Simulation summary

[HSE] Te2As2Se, free-standing 2D crystal: E_vac − E_CBM = 4.0 eV
[HSE] Sb6SeTe8, neutral Te vacancy (site 2 of 4) in a sheet, 30-atom cell: E_vac − E_CBM = 4.2 eV
[SCAN] In2Cs2As2O(1 1 0) (space group C2/m), film thickness 12.1 Å: E_vac − E_CBM = 2.2 eV
[SOGGA] CuCdAlTe3 (space group Cm), (010) surface, 6.5 Å film: E_vac − E_CBM = 4.0 eV
[r²SCAN] LiCN4H2O, free-standing 2D crystal: E_vac − E_CBM = 1.3 eV
[mBEEF] Pt3VS2Se6, free-standing 2D crystal: E_vac − E_CBM = 5.2 eV
[LAK] In3P2As(0 1 0) (space group Cc), film thickness 18.9 Å: E_vac − E_CBM = 4.0 eV
[r²SCAN] ScLuO3(1 0 0) (space group Pnma), film thickness 11.3 Å: E_vac − E_CBM = 2.4 eV
[GGA-PBEsol] ZrAl2PbO6(11-20) (space group P-3m1), film thickness 6.9 Å: E_vac − E_CBM = 3.1 eV
[r2SCAN+D3(BJ)] As5P (space group Aem2), sheet, 1 layer (remark: doubtful): E_vac − E_CBM = 3.8 eV
[r²SCAN] Be2CaP2(11-20) (space group P-3m1), film thickness 9.3 Å: E_vac − E_CBM = 2.7 eV
[r²SCAN] Sc4GeTe4(1 1 0) (space group C2/m), film thickness 11.3 Å: E_vac − E_CBM = 4.2 eV